Computed values

With DFT (r2SCAN), we obtain for Hf2NbZn6 (P6/mmm) a resistivity–mean free path product along the worst axis of 19.5 ×10⁻¹⁶ Ω m².

Calculations on CrNi15Ge4 (P4/mmm, tetragonal) with DFT (r2SCAN) yield a ⟨q_Bader⟩(Cr) of 0.87 e, a ⟨q_Bader⟩(Ni) of -0.11 e and a ⟨q_Bader⟩(Ge) of 0.21 e.

Calculations on Sc4AuIn3 (P4/mmm) with DFT (r2SCAN) yield an elastic constant C11 of 98.2 GPa, an elastic constant C12 of 55.4 GPa, an elastic constant C13 of 73.4 GPa, an elastic constant C33 of 96.1 GPa, an elastic constant C44 of 58.3 GPa and an elastic constant C66 of 52.4 GPa.

Calculations on Ca3Y3Ni4 (Amm2, orthorhombic) with DFT (r2SCAN) yield a spectral reflectance R(λ) at 450 nm of 57 %, a spectral reflectance R(λ) at 550 nm of 55 %, a spectral reflectance R(λ) at 633 nm of 56 % and a spectral reflectance R(λ) at 650 nm of 57 %.